Within r²SCAN, tetragonal U5Re3C8 [P4/mbm, no. 127] is found to have a net spin magnetic moment including spin–orbit interaction of 1.54 μB per formula unit.